Calculated properties

formula	system	functional	remark	mean bond length of Nd [Å]	shortest bond of Nd [Å]	effective coordination number of Nd	largest displacement of Nd from its ideal site [Å]	mean bond length of Ca [Å]	shortest bond of Ca [Å]
perovskite CaTiO3 with 2 Nd for Ca and 2 Al for Ti in 8 formula units	one quasi-random cell, stress-free, space group Pm	r2SCAN+rVV10	not checked against measurements	2.502	2.352	8.5	0.20	2.494	2.330